- a-HfO2 with an OH site density of 6.7 sites/nm², HfCl4 adsorbed on a full inhibitor layer of hexafluoroacetylacetone (enol) (bound by Hhfac + OH* → C5HO2F6* + H2O; 2.5 per nm²), less one molecule per cell,, 1.19 nm² supercell: transition-state theory on r2SCAN+rVV10 (remark: not checked against measurements; one patch of a glass that a learned potential made; the reference layer relaxed to a lower form; with estimated vibrations) Arrhenius E_des for intact molecular desorption at 250 °C 1.59 eV, log10 of the prefactor of molecular desorption in s⁻¹ at 250 °C 17.1, 150 °C rate constant for desorption as the intact molecule, as log10(k/s⁻¹) -1.8, 250 °C rate constant for desorption as the intact molecule, as log10(k/s⁻¹) 1.8, 350 °C rate constant for desorption as the intact molecule, as log10(k/s⁻¹) 4.3
- methylated amorphous SiO2 (a model of SiOCH), with 2.8 Si-CH3 and 1.4 OH per nm², bis(acetylacetonato)dicarbonylruthenium adsorbed on a full inhibitor layer of acetic acid (bound by AcOH + OH* → C2H3O2* + H2O; 0.7 per nm²), 1.45 nm² cell: transition-state theory on r2SCAN+rVV10 (remark: not checked against measurements; crowded by its periodic images; one patch of a glass that a learned potential made; the slab may have a lower form; with estimated vibrations) Arrhenius E_des for intact molecular desorption at 250 °C 0.84 eV, log10 of the prefactor of molecular desorption in s⁻¹ at 250 °C 18.7, 150 °C rate constant for desorption as the intact molecule, as log10(k/s⁻¹) 8.7, 250 °C rate constant for desorption as the intact molecule, as log10(k/s⁻¹) 10.6, 350 °C rate constant for desorption as the intact molecule, as log10(k/s⁻¹) 11.9
- clean (0001) facet of Ru, dimethylbis(methylcyclopentadienyl)hafnium adsorbed on a full inhibitor layer of aniline (bound by aniline → C6H6N* + ½ H2; 1.9 per nm²), 1.57 nm² supercell: transition-state theory on rev-vdW-DF2//r2SCAN+rVV10 (remark: not checked against measurements; with estimated vibrations) Arrhenius E_des for intact molecular desorption at 250 °C 0.72 eV, 150 °C rate constant for desorption as the intact molecule, as log10(k/s⁻¹) 9.8, 250 °C rate constant for desorption as the intact molecule, as log10(k/s⁻¹) 11.4, 350 °C rate constant for desorption as the intact molecule, as log10(k/s⁻¹) 12.5
- hydroxylated monoclinic ZrO2 (-111) surface with a bridging OH density of 4.5 nm⁻², (2,4-dimethylpentadienyl)(ethylcyclopentadienyl)ruthenium adsorbed, 1.33 nm² supercell: transition-state theory on optB88-vdW//r2SCAN+rVV10 (remark: not checked against measurements) Arrhenius E_des for intact molecular desorption at 250 °C 1.01 eV, 150 °C rate constant for desorption as the intact molecule, as log10(k/s⁻¹) 6.1, 250 °C rate constant for desorption as the intact molecule, as log10(k/s⁻¹) 8.4, 350 °C rate constant for desorption as the intact molecule, as log10(k/s⁻¹) 10.0, 450 °C rate constant for desorption as the intact molecule, as log10(k/s⁻¹) 11.1
- bare W(110), bis(acetylacetonato)dioxomolybdenum adsorbed on a full inhibitor layer of (dimethylamino)trimethylsilane (bound by SiMe3(NMe2) → SiC5H14N* + ½ H2; 2.0 per nm²), 1.48 nm² cell: transition-state theory on optB88-vdW//r2SCAN+rVV10 (remark: not checked against measurements; the inhibitors move aside, over an unknown barrier; with estimated vibrations) Arrhenius E_des for intact molecular desorption at 250 °C 2.63 eV, 150 °C rate constant for desorption as the intact molecule, as log10(k/s⁻¹) -8.5, 250 °C rate constant for desorption as the intact molecule, as log10(k/s⁻¹) -2.5, 350 °C rate constant for desorption as the intact molecule, as log10(k/s⁻¹) 1.6
- disordered RuO2 adlayer on Ru(0001) with surface OH coverage of 3.8 per nm² (model of native RuOx on Ru), isopropoxodimethylaluminium adsorbed, 1.57 nm² supercell: transition-state theory on rev-vdW-DF2//r2SCAN+rVV10 (remark: not checked against measurements; a lower, reacted state exists; its electronic state is in doubt; one patch of a glass that a learned potential made; the adsorbed molecule has a nearly broken bond; the reference surface relaxed to a lower form) Arrhenius E_des for intact molecular desorption at 250 °C 2.59 eV, 150 °C rate constant for desorption as the intact molecule, as log10(k/s⁻¹) -9.8, 250 °C rate constant for desorption as the intact molecule, as log10(k/s⁻¹) -3.9, 350 °C rate constant for desorption as the intact molecule, as log10(k/s⁻¹) 0.1, 450 °C rate constant for desorption as the intact molecule, as log10(k/s⁻¹) 3.0
- bare Cu(110), RuO4 adsorbed, 1.08 nm² cell: transition-state theory on r2SCAN+rVV10 Arrhenius E_des for intact molecular desorption at 250 °C 4.89 eV, log10 of the prefactor of molecular desorption in s⁻¹ at 250 °C 17.4, 150 °C rate constant for desorption as the intact molecule, as log10(k/s⁻¹) -40.9, 250 °C rate constant for desorption as the intact molecule, as log10(k/s⁻¹) -29.7, 350 °C rate constant for desorption as the intact molecule, as log10(k/s⁻¹) -22.2, 450 °C rate constant for desorption as the intact molecule, as log10(k/s⁻¹) -16.8
- clean TiN(100) surface, MoCl5 adsorbed on a full inhibitor layer of acetone (bound by acetone → C3H5O* + ½ H2; 3.4 per nm²), less one molecule per cell,, 1.78 nm² supercell: transition-state theory on r2SCAN+rVV10 (remark: not checked against measurements; with estimated vibrations) Arrhenius E_des for intact molecular desorption at 400 °C 4.24 eV, log10 of the prefactor of molecular desorption in s⁻¹ at 400 °C 19.3, 250 °C rate constant for desorption as the intact molecule, as log10(k/s⁻¹) -21.6, 400 °C rate constant for desorption as the intact molecule, as log10(k/s⁻¹) -12.4, 550 °C rate constant for desorption as the intact molecule, as log10(k/s⁻¹) -6.7
- a-Ta2O5/O-Mo(PhEt)(PhEt·H)* with 4.7 OH nm⁻², formed via O-H* + Mo(PhEt)2 → O-Mo(PhEt)(PhEt·H)*, H2 adsorbed, 1.27 nm² supercell: transition-state theory on optB88-vdW//r2SCAN+rVV10 (remark: not checked against measurements; includes a rearrangement of the surface; one patch of a glass that a learned potential made; the precursor's own reaction is doubtful; the slab has a lower form) Arrhenius E_des for intact molecular desorption at 250 °C 0.15 eV, 150 °C rate constant for desorption as the intact molecule, as log10(k/s⁻¹) 11.2, 250 °C rate constant for desorption as the intact molecule, as log10(k/s⁻¹) 11.5, 350 °C rate constant for desorption as the intact molecule, as log10(k/s⁻¹) 11.7, 450 °C rate constant for desorption as the intact molecule, as log10(k/s⁻¹) 11.9
- amorphous Al2O3 with 7.2 OH per nm², Mo(CO)6 adsorbed on a full inhibitor layer of trimethoxy(phenyl)silane (bound by SiPh(OMe)3 + H* → SiC8H11O2* + CH4O; 1.8 per nm²), 1.11 nm² cell: transition-state theory on optB88-vdW//r2SCAN+rVV10 (remark: not checked against measurements; one patch of a glass that a learned potential made; the slab has a lower form; with estimated vibrations) Arrhenius E_des for intact molecular desorption at 250 °C 0.66 eV, 150 °C rate constant for desorption as the intact molecule, as log10(k/s⁻¹) 8.6, 250 °C rate constant for desorption as the intact molecule, as log10(k/s⁻¹) 10.1, 350 °C rate constant for desorption as the intact molecule, as log10(k/s⁻¹) 11.1
- hydroxylated hexagonal La2O3(0001), with 10.0 OH per nm², MoCl5 adsorbed on a full inhibitor layer of aniline (bound by aniline + OH* → C6H6N* + H2O; 3.3 per nm²), less one molecule per cell,, 1.20 nm² cell: transition-state theory on r2SCAN+rVV10 (remark: not checked against measurements; the adsorbed precursor is ionized, so this holds only at about one per cell; the slab has a lower form; the surface has many forms, and lower ones may exist; with estimated vibrations) Arrhenius E_des for intact molecular desorption at 400 °C 1.39 eV, log10 of the prefactor of molecular desorption in s⁻¹ at 400 °C 16.5, 250 °C rate constant for desorption as the intact molecule, as log10(k/s⁻¹) 3.2, 400 °C rate constant for desorption as the intact molecule, as log10(k/s⁻¹) 6.2, 550 °C rate constant for desorption as the intact molecule, as log10(k/s⁻¹) 8.0
- bare (010) surface plane of NiSi (Pnma indexing, shortest cell edge along b), tetrakis(dimethylamido)hafnium adsorbed on a full inhibitor layer of aniline (bound by aniline → C6H6N* + H*; 2.7 per nm²), less one molecule per cell,, 1.13 nm² supercell: transition-state theory on r2SCAN+rVV10 (remark: not checked against measurements; the slab has a lower form; with estimated vibrations) Arrhenius E_des for intact molecular desorption at 250 °C 1.04 eV, log10 of the prefactor of molecular desorption in s⁻¹ at 250 °C 19.1, 150 °C rate constant for desorption as the intact molecule, as log10(k/s⁻¹) 6.6, 250 °C rate constant for desorption as the intact molecule, as log10(k/s⁻¹) 9.0, 350 °C rate constant for desorption as the intact molecule, as log10(k/s⁻¹) 10.6
- rutile SnO2(110), hydroxylated (terminal OH: 4.7 nm⁻², bridging OH: 4.7 nm⁻²), MoOCl4 adsorbed, 1.29 nm² supercell: transition-state theory on rev-vdW-DF2//r2SCAN+rVV10 (remark: not checked against measurements; a lower, reacted state exists; includes a surface proton's move; sensitive to the slab's thickness) Arrhenius E_des for intact molecular desorption at 250 °C 0.85 eV, 150 °C rate constant for desorption as the intact molecule, as log10(k/s⁻¹) 7.2, 250 °C rate constant for desorption as the intact molecule, as log10(k/s⁻¹) 9.2, 350 °C rate constant for desorption as the intact molecule, as log10(k/s⁻¹) 10.5, 450 °C rate constant for desorption as the intact molecule, as log10(k/s⁻¹) 11.4
- clean (0001) facet of Co, bis(cyclopentadienyl)dimethylhafnium adsorbed, 0.84 nm² supercell: transition-state theory on optB88-vdW//r2SCAN+rVV10 (remark: not checked against measurements) Arrhenius E_des for intact molecular desorption at 250 °C 1.01 eV, 150 °C rate constant for desorption as the intact molecule, as log10(k/s⁻¹) 6.5, 250 °C rate constant for desorption as the intact molecule, as log10(k/s⁻¹) 8.8, 350 °C rate constant for desorption as the intact molecule, as log10(k/s⁻¹) 10.4, 450 °C rate constant for desorption as the intact molecule, as log10(k/s⁻¹) 11.5
- clean distorted cubic-phase TaN(100), pentakis(dimethylamido)tantalum adsorbed on a full inhibitor layer of bis(dimethylamino)dimethylsilane (bound by SiMe2(NMe2)2 → SiC4H12N* + C2H6N*; 1.3 per nm²), less one molecule per cell,, 1.54 nm² supercell: transition-state theory on optB88-vdW//r2SCAN+rVV10 (remark: not checked against measurements; its electronic state is in doubt; the ideal slab's distortion is peculiar to this cell; with estimated vibrations) Arrhenius E_des for intact molecular desorption at 250 °C 1.81 eV, 150 °C rate constant for desorption as the intact molecule, as log10(k/s⁻¹) 1.0, 250 °C rate constant for desorption as the intact molecule, as log10(k/s⁻¹) 5.1, 350 °C rate constant for desorption as the intact molecule, as log10(k/s⁻¹) 7.9
- (2×1) oxygen-covered Mo(110) surface (½ ML in threefold sites), MoO2Cl2 adsorbed on a full inhibitor layer of butanethiol (bound by BuSH → C4H9S* + ½ H2; 5.0 per nm²), less one molecule per cell,, 1.82 nm² supercell: transition-state theory on r2SCAN+rVV10 (remark: not checked against measurements; the reference layer relaxed to a lower form; with estimated vibrations) Arrhenius E_des for intact molecular desorption at 400 °C 0.53 eV, log10 of the prefactor of molecular desorption in s⁻¹ at 400 °C 16.4, 250 °C rate constant for desorption as the intact molecule, as log10(k/s⁻¹) 11.3, 400 °C rate constant for desorption as the intact molecule, as log10(k/s⁻¹) 12.5, 550 °C rate constant for desorption as the intact molecule, as log10(k/s⁻¹) 13.2
- amorphous WO3 with 4.1 OH per nm² (a model of tungsten's native oxide), H2O adsorbed on a full inhibitor layer of butylphosphonic acid (bound by BuPO3H2 + OH* → PC4H10O3* + H2O; 1.4 per nm²), 1.46 nm² cell: transition-state theory on ωB97M-V//r2SCAN+rVV10 (remark: r2SCAN+rVV10 missed its lab check on layers' densities and losses; one patch of a glass that a learned potential made) Arrhenius E_des for intact molecular desorption at 250 °C 0.47 eV, 150 °C rate constant for desorption as the intact molecule, as log10(k/s⁻¹) 10.8, 250 °C rate constant for desorption as the intact molecule, as log10(k/s⁻¹) 11.9, 350 °C rate constant for desorption as the intact molecule, as log10(k/s⁻¹) 12.6, 450 °C rate constant for desorption as the intact molecule, as log10(k/s⁻¹) 13.1